compound & space group & theory & remark & result \\
\hline
Hg$_2$OS & No. 8 & SevenNet-l3i5 (machine-learned potential) & - & lowest optical phonon frequency at Γ (imaginary shown as negative) 15.91 cm^-1 \\
AgAl2O3Cl & Cm & HSE12 & doubtful & directionally averaged hole effective mass (harmonic mean) 1.255 m0 \\
intermetallic SrAu$_2$Al$_3$ & No. 191 & SevenNet-l3i5 (machine-learned potential) & - & V/N 20.7 A^3/atom \\
BaLaAl$_2$O$_6$ (barium lanthanum aluminum oxide) & No. 225 & DFT (LDA) & - & V/N 11.0 A^3/atom \\